First-principles data

| Compound | System | Method | Remark | Result |
|---|---|---|---|---|
| OH-terminated α-cristobalite SiO2(101), 4.9 single SiOH/nm² | reaction O-HfCl3* + H2S → O-HfCl2(SH)* + HCl (co-reactant's ligand exchange; following O-H* + HfCl4 → O-HfCl3* + HCl; the grafted Hf is bonded to one O and one OH of the surface), 1.63 nm² cell | r2SCAN+rVV10 | the saddle covers only part of the step; the saddle may be that of another motion | zero-point vibrational contribution to the activation energy out of the adsorbed precursor state -0.05 eV; ZPE correction to the apparent activation barrier, measured from the separated reactants 0.04 eV |
| H/Si(001)-(2×1), H-covered everywhere but the reaction site | reaction Cl* + H* → HCl(g) (recombinative desorption) with one atom from each of two neighbouring top atoms that aren't dimerised (GeH-Cl and GeH-H), 2.36 nm² cell | r2SCAN+rVV10 | the surface rearranged as it relaxed | zero-point vibrational energy correction to the barrier height -0.09 eV; zero-point energy correction to the reaction energy to the separated products -0.06 eV |